PBE gives Na2PtAsP (Cmcm) a mean atomic volume of 21.8 Å³ per atom.

r2SCAN gives PdBiSb (P213) a volumetric mass density of 9.86 g/cc, a signed distance to the hull of all other phases (positive above) of 25 meV/atom, a cohesive energy E_c of 3.24 eV atom⁻¹ and a density of states at the Fermi level of 0.35 per eV per atom.

r²SCAN+rVV10 predicts that MgMnBr5 (P1) has a vertical energy spacing from the valence band edge to the next band below of 0.17 eV, a minimum energy separation to the next conduction band for states near the CBM of 1.75 eV and a closest approach in energy of the top valence band to the next lower band around the VBM of 0.01 eV.

r2SCAN gives Lu2RuCF2 (Immm) a volumetric mass density of 9.83 g/cc, a signed distance to the hull of all other phases (positive above) of 43 meV/atom, a cohesive energy E_c of 6.25 eV atom⁻¹ and a density of states at the Fermi level of 0.21 per eV per atom.